First-principles data

- BiGaTa2Se8 in P2, sheet, 2 layers: optB88-vdW IP 5.7 eV